Calculated properties

Zr<sub>3</sub>Ni (P4/mmm) by r²SCAN -> shortest Zr–Ni distance 2.78 angstrom, shortest Zr–Zr distance 3.15 angstrom